Computed values

Compound & Space group & Method & Remark & Result \\
\hline
Ni2InGaO5 & C2/m, #12 & r²SCAN+U & the magnetic order is undecided & site magnetic moment (max.) 1.70 μ_B; net magnetization 0.24 T; energy of the lowest non-ferromagnetic order relative to the ferromagnetic state -39.4 meV per magnetic atom \\
HfTi3O5 & P-1 & r²SCAN+U & - & site magnetic moment (max.) 0.83 μ_B; net magnetization 0.00 T \\